Calculated properties

According to DFT (LDA), C10H10Br2N2 [P-1] (P = 3 GPa) has an electron effective mass of 2.02 mₑ.

At the Hartree-Fock level, scheelite calcium tungstate (+6.75% shear, axes [110] and [001]) shows a calculated electronic band gap of 13.89 eV.

According to WC, Al3SbAs2 [P-3m1] (P-3m1-type order, 33% pairs of dissimilar atoms) has a DOS within ~0.4 eV of E_F of 0.326 states/eV per atom.

According to hybrid DFT (HSE06), Na2PtC6N6 [P-31m] ((0001) biaxial strain, ε = +1.5%) (remark: doubtful) has a directionally averaged hole effective mass (harmonic mean) of 3.911 mₑ.

At the DFT-PBEsol level, Hg2ZnSb2 [P3m1] shows a mean atomic volume of 25.1 Å³/atom.

According to PET-MAD-S 1.6 (machine-learned potential), BaAg2As2 [I4/mmm] (+1.6% uniaxial strain along [001]) has an E_strain of 1.068 meV atom⁻¹ and an applied uniaxial stress (σ > 0 for tension) of 0.942 GPa.

According to HISS, Mn2FePtNi8 [Cm] has a magnetic moment of 1.43 μB per atom.

According to hybrid DFT (HSE06), Li3VO4 [P2/c] has a ΔE_f of -2.38 eV atom⁻¹.

At the evGW@r2SCAN level, C14H16Cl2N2O6 [P-1] (P = 0.5 GPa) shows a calculated direct gap E_g,dir of 4.720 eV.

According to DFT-PBEsol, Ni5Pd [P4/mmm] has a calculated electronic band gap of 0.00 eV.

According to PET-OMat-S (machine-learned potential), Ca2Pt6Si [C2/m] has a lowest zone-center optical phonon frequency (negative if imaginary) of 56.83 1/cm.

According to hybrid DFT (HSE06), Ru3Ga2B2 [Cmmm] (+3.6% uniaxial strain along [001], other dimensions held) has a DOS within ~0.2 eV of E_F of 0.325 states/eV per atom, an E_strain of 19.04 meV atom⁻¹ and an applied uniaxial stress (σ > 0 for tension) of 14.44 GPa.

According to DFT (r2SCAN), HfFeAs [P-62m] (remark: not the ground state; doubtful) has a ΔE_f of -0.66 eV atom⁻¹.

According to MEAM (force field), Fe3Al [Fm-3m] (+1.5% uniaxial strain along [110], other dimensions held) has an E_strain of 2.228 meV atom⁻¹ and an applied uniaxial stress (σ > 0 for tension) of 3.927 GPa.

At the hybrid DFT (HSE06) level, Ag4In4Se5S3 [P1] ((001) biaxial strain, ε = +1%) shows a lattice parameter a of 6.999 angstrom, a b-axis length of 7.353 angstrom, a c-axis lattice parameter of 8.450 angstrom, a theoretical density of 5.277 g/cm³, a mean nearest-neighbour distance of 2.543 angstrom and a shortest center-to-vertex distance in the S coordination polyhedron of 2.479 angstrom.

At the DFT (r2SCAN) level, V6TeSe [P3] shows a mean atomic volume of 13.8 Å³/atom.

At the rMS-RPBEl level, CaCuAs [P-62m] shows a total energy with respect to the P63/mmc structure of 105.0 meV atom⁻¹.

According to hybrid DFT (HSE06), V7Cr [I4/mmm] has a ΔE_f of 0.11 eV atom⁻¹.

At the hybrid DFT (HSE06) level, Pt4Co4Ga [I4/mmm] shows a DOS within ~0.2 eV of E_F of 0.309 states/eV per atom, a degree of spin polarisation around E_F of -28.12 % and a highest spin moment of any atom of 2.404 μ_B.

At the vdW-DF-cx level, Co6BPb2 [P-62m] (remark: doubtful: it includes the strain energy of another functional's geometry) shows a ΔE_f of 0.29 eV atom⁻¹.

At the DFT (r2SCAN) level, Zr3Pd2NiAl3 [P-62m] (+1% uniaxial strain along [11-20], other dimensions held) shows a DOS within ~0.2 eV of E_F of 0.396 states/eV per atom, an E_strain of 1.173 meV atom⁻¹ and an applied uniaxial stress (σ > 0 for tension) of 2.271 GPa.

At the DFT-PBEsol level, NdAgSeTe [R-3m] shows a highest spin moment of any atom of 2.951 μ_B.

According to DFT-PBEsol, Fe3Co3Ni2 [Fmmm] has a ΔE_f of -0.01 eV atom⁻¹.

According to DFT (r2SCAN), In3Ga4N4As3 [R3m] has a mean atomic volume of 17.9 Å³/atom.